Computed values

- C14H16Cu2N8S4 in P-1, at 1.5 GPa: HSE06+D3(BJ) calculated E_gap 2.1 eV